NaCeO(AsO₄) (C2/c, #15) / r2SCAN shifted to the HSE06 gap / n (λ = 589 nm, E nearly ⊥ bc) 1.77 / refractive index along the b axis at 589 nm 1.79 / n at 589 nm along the indicatrix axis 4° from the crystallographic c axis 1.95